Calculated properties

When K2Ca2IBr5 (Amm2) is calculated with DFT-PBEsol (remark: doubtful), the electron effective mass is 0.35 mₑ.

We ran rVV10 on Zr4Se3S5 (Cm) and found that its electron effective mass is 0.58 mₑ.

When MgZnO2 (R3m) is calculated with GLLB-SC, the electron effective mass is 0.33 mₑ.

When GaMg2NaO4 (I-42m) is calculated with rSCAN, the electron effective mass is 0.36 mₑ.

When Cu2LuLaO4 (P-3m1) is calculated with mBEEF, the electron effective mass is 0.82 mₑ.

We ran DFT-r2SCAN on CdLiCsSe2 (I-4m2) and found that its electron effective mass is 0.22 mₑ.

We ran HISS on Sn2Cd2PSb3 (C2) and found that its electron effective mass is 0.05 mₑ.

We ran DFT-r2SCAN on Al4PAs2Sb (R3m) and found that its electron effective mass is 0.33 mₑ.

When Ga2TaNbO8 (P2) is calculated with AM05 (remark: doubtful), the electron effective mass is 1.15 mₑ.

We ran PBEsol+D3(BJ)+U on ZnMg3S2Te2 (C2) and found that its electron effective mass is 0.18 mₑ.

We ran mTASK on AlInSc2N4 (Cmmm) and found that its electron effective mass is 0.37 mₑ.

We ran r2SCAN+rVV10 on AlAuIn2Sb2P2 (P1) and found that its electron effective mass is 0.12 mₑ.

When KRb2TeH (P4/mmm) is calculated with WC, the electron effective mass is 0.45 mₑ.

When HgZnSSe (R3m) is calculated with DFT-r2SCAN, the electron effective mass is 0.07 mₑ.

We ran r2SCAN-L on HgLiSeI (R3m) and found that its electron effective mass is 0.07 mₑ.

We ran DFT-HSE06 on GaRbCs2F6 (R-3) and found that its electron effective mass is 0.44 mₑ.

When Hf2Mg2SrO7 (I4/mmm) is calculated with AK13 (remark: doubtful), the electron effective mass is 0.62 mₑ.

We ran DFT-r2SCAN on In2CaBaAsP (C2/m) (remark: doubtful) and found that its electron effective mass is 0.18 mₑ.

When BaPBiO6 (P312) is calculated with DFT-PBEsol, the electron effective mass is 0.47 mₑ.

We ran DFT (LDA) on Li2GeSiS4 (Fmm2) and found that its electron effective mass is 0.34 mₑ.

We ran DFT-r2SCAN on GeN3Cl (P21/m) (remark: doubtful: it relaxed to a cell whose proportions differ from the given one's by over 8%) and found that its electron effective mass is 1.69 mₑ.

When In2SrP2 (R-3m) is calculated with DFT-r2SCAN, the electron effective mass is 0.09 mₑ.

We ran DFT-HSE06 on Cd4SrO5 (I4/m) and found that its electron effective mass is 0.22 mₑ.

We ran DFT-PBEsol on Na4FrBr5 (Immm) and found that its electron effective mass is 0.32 mₑ.

When Fr5HF4 (I4/m) is calculated with DFT-PBEsol, the electron effective mass is 0.63 mₑ.

When HgPbS2 (P3m1) is calculated with DFT-r2SCAN, the electron effective mass is 0.17 mₑ.

We ran r2SCAN+SOC on GaAcF6 (R-3m) and found that its electron effective mass is 0.48 mₑ.

We ran DFT-HSE06 on Sr2SeF2 (I4/mmm) (remark: doubtful) and found that its electron effective mass is 0.31 mₑ.

We ran rVV10 on Mn2F3I (Cm) (remark: not the ground state) and found that its electron effective mass is 2.33 mₑ.

When PbSnBe2P4 (I-4) is calculated with EV93, the electron effective mass is 0.35 mₑ.

When GaYSc2N4 (R3m) is calculated with DFT-PBEsol, the electron effective mass is 0.31 mₑ.

When PbSr3O4 (Pm-3m) is calculated with DFT-r2SCAN, the electron effective mass is 0.35 mₑ.